r2SCAN meta-GGA gives SrLu2SnO6 (strontium lutetium tin oxide) in P21 an enthalpy of formation of -3.12 eV per atom.
DFT (PBE) gives IrBe2 in P-62m an enthalpy of formation of -0.29 eV per atom.
r2SCAN meta-GGA predicts that PtRh2O4 (platinum rhodium oxide) in P2/m has an enthalpy of formation of -0.73 eV per atom.
DFT (PBEsol) gives KTi4As5 (potassium titanium arsenide) in P-6m2 an enthalpy of formation of -0.80 eV per atom.
DFT (PBE) predicts that Sr7UGe8 (strontium uranium germanide) in Cmm2 has an enthalpy of formation of -0.50 eV per atom.
r2SCAN meta-GGA predicts that Ni3Sn-type ZrNi3 has an enthalpy of formation of -0.44 eV per atom.
r2SCAN meta-GGA gives FeNiP (iron nickel phosphide) in I-4m2 an enthalpy of formation of -0.39 eV per atom.
DFT (PBE) predicts that BaHfS3 in Pnma has an enthalpy of formation of -1.86 eV per atom.
DFT (PBE) gives Lu2CoAl2 intermetallic in Immm an enthalpy of formation of -0.35 eV per atom.
r2SCAN meta-GGA gives Zn2BeCrN4 (zinc beryllium chromium nitride) in I-4 an enthalpy of formation of -0.45 eV per atom.
r2SCAN+rVV10 gives IrTeCl in Pmmn (no spin) an enthalpy of formation of -0.45 eV per atom.
r2SCAN+rVV10 predicts that AlHSe in P21/c has an enthalpy of formation of -0.57 eV per atom.